According to r²SCAN with HSE06 band edges, 6H-SiC(000$\bar{1}$) covered by ZrRu (remark: this method failed its lab check) has a Schottky barrier height for electrons of 1.42 eV and a Schottky barrier height for holes of 1.48 eV.